Calculated properties

Na/Y co-doped rocksalt ZnO with 16.7% Na and 16.7% Y on the cation sites (stress-free, one quasi-random Zn32Na8Y8O48 cell) was studied in GGA-PBEsol (remark: the same calculation in HSE06 missed its lab check), where its calculated E_g (counting any defect levels) equals 1.61 eV. Within r²SCAN, the (Hf_Ga + Zn_Ga) complex in beta-gallium sesquioxide [C2/m] (charge 0, on the Ga site with 6 O at 1.94 to 2.07 Å) is found to have a QTAIM charge of a single Ga atom 4.7 Å away from the defect centre of 2.00 e.